DFT results

Ba2Ag2AsBi (space group P-6m2, #187) was studied in r²SCAN, where its density of states within about 0.2 eV of the Fermi energy equals 0.022 states/eV per atom.
Ti3WRu2 (space group P4/mmm) was studied in vdW-DF3-opt2, where its density of states within about 0.2 eV of the Fermi energy equals 0.598 states/eV per atom.
NbTiGe (niobium titanium germanide) (space group I4/mmm, #139) was studied in r²SCAN+rVV10, where its density of states within about 0.2 eV of the Fermi energy equals 0.576 states/eV per atom.
Zr2WSi6 (zirconium tungsten silicide) (space group C222, #21) was studied in LDA, where its density of states within about 0.2 eV of the Fermi energy equals 0.244 states/eV per atom.
In the lab, MnSi (P213) shows an ordered moment of 0.4 μB (B20, for Mn, approximate, helical ordered state). Within MGGAC, B20 MnSi is found to have a density of states within about 0.2 eV of the Fermi energy of 0.288 states/eV per atom, a spin polarization around the Fermi energy of -38.98 % and a highest spin moment of any atom of 2.386 μ_B.
Within optB88-vdW, TiRu2Ge (titanium ruthenium germanide) (space group Fm-3m, #225) (+5.4% shear strain between [110] and [001]) is found to have a density of states within about 0.2 eV of the Fermi energy of 0.074 states/eV per atom, a strain-induced change in total energy of 13.56 meV per atom and a shear stress of 5.739 GPa.
HfTiSe2Te2 (space group Pm) was studied in r²SCAN+D3(BJ), where its density of states within about 0.2 eV of the Fermi energy equals 0.261 states/eV per atom.
B19 TiPd (-1.2% biaxial strain in the (100) plane) was studied in r²SCAN+rVV10, where its density of states within about 0.2 eV of the Fermi energy equals 1.039 states/eV per atom and its ⟨v_F⟩ equals 3.388 10⁵ m/s.
Within HSE, BaLaPd2P2 (space group P-3m1) (at 3 GPa) is found to have a density of states within about 0.2 eV of the Fermi energy of 0.208 states/eV per atom.
Within SOGGA, RuNi intermetallic (space group Pmmn, #59) is found to have a density of states within about 0.2 eV of the Fermi energy of 1.067 states/eV per atom and a ⟨v_F⟩ of 3.447 10⁵ m/s.
Within AM05, W2B (tungsten boride) (space group I4/mcm, #140) (-0.75% biaxial strain in the (110) plane) is found to have a density of states within about 0.2 eV of the Fermi energy of 0.574 states/eV per atom.
Within SOGGA11, full-Heusler ZrRu2Sn is found to have a density of states within about 0.2 eV of the Fermi energy of 0.122 states/eV per atom.
Ti4CN3 (space group Pmmm) was studied in HSE, where its density of states within about 0.2 eV of the Fermi energy equals 0.309 states/eV per atom, its Hill shear modulus equals 209.4 GPa, its polycrystalline Young's modulus (Hill) equals 510.9 GPa, its ν_VRH equals 0.220, its polycrystalline P-wave velocity equals 10.41 km/s and its v_t (polycrystal) equals 6.236 km/s.
Sr2LuWO6 (strontium lutetium tungsten oxide) (space group C2/m, #12) (+4.5% shear strain between [100] and [010]) was studied in optB88-vdW, where its density of states within about 0.2 eV of the Fermi energy equals 0.366 states/eV per atom, its strain-induced change in total energy equals 3.760 meV per atom and its shear stress equals 2.126 GPa.
L12 PtNi3 (space group Pm-3m, #221) (-2% biaxial strain in the (110) plane) was studied in SCAN, where its density of states within about 0.2 eV of the Fermi energy equals 0.800 states/eV per atom, its ⟨v_F⟩ equals 3.689 10⁵ m/s, its spin polarization around the Fermi energy equals -58.97 % and its highest spin moment of any atom equals 0.930 μ_B.
PtAg5 (space group P-62m) was studied in optB88-vdW, where its density of states within about 0.2 eV of the Fermi energy equals 0.289 states/eV per atom.
Within r²SCAN-L, SrZn3Ga intermetallic (space group I4mm, #107) is found to have a density of states within about 0.2 eV of the Fermi energy of 0.433 states/eV per atom.
Within HSE, Co2AlSi2 (cobalt aluminum silicide) (space group P-3m1, #164) is found to have a density of states within about 0.2 eV of the Fermi energy of 0.219 states/eV per atom.
W3Rh intermetallic (space group Immm, #71) was studied in LDA, where its density of states within about 0.2 eV of the Fermi energy equals 0.927 states/eV per atom and its ⟨v_F⟩ equals 3.556 10⁵ m/s.
Cu2NiO2 (space group R-3m) was studied in HSE (remark: doubtful: it relaxed to a cell whose proportions differ from the given one's by over 8%), where its density of states within about 0.2 eV of the Fermi energy equals 0.209 states/eV per atom, its spin polarization around the Fermi energy equals 77.56 % and its highest spin moment of any atom equals 1.681 μ_B.
Within GGA-PBEsol, Mg3Cu2Ag3 intermetallic (space group P-62m, #189) (on the lattice of Mg3Pd2Ag3) is found to have a density of states within about 0.2 eV of the Fermi energy of 0.318 states/eV per atom.
full-Heusler ScPd2Sn (+3% uniaxial strain along [001]) was studied in rev-vdW-DF2, where its density of states within about 0.2 eV of the Fermi energy equals 0.516 states/eV per atom, its ⟨v_F⟩ equals 4.716 10⁵ m/s, its strain-induced change in total energy equals 1.422 meV per atom and its uniaxial normal stress (compression negative) equals 0.837 GPa.
YSc2InN (yttrium scandium indium nitride) (space group P4/mmm, #123) was studied in MS-B86bl, where its density of states within about 0.2 eV of the Fermi energy equals 0.483 states/eV per atom.
Within GGA-PBEsol, Ni3In2Ge (nickel indium germanide) (space group P6/mmm, #191) (on the lattice of Ni3In2Sn) is found to have a density of states within about 0.2 eV of the Fermi energy of 0.642 states/eV per atom and a highest spin moment of any atom of 0.000 μ_B.